Calculated properties

Within r²SCAN+rVV10, C10H14MnO9 [P-1] is found to have a d_NN(H–O) of 0.97 Å, a d_NN(H–C) of 1.08 Å, a d_NN(C–O) of 1.25 Å and a d_NN(Mn–O) of 2.12 Å.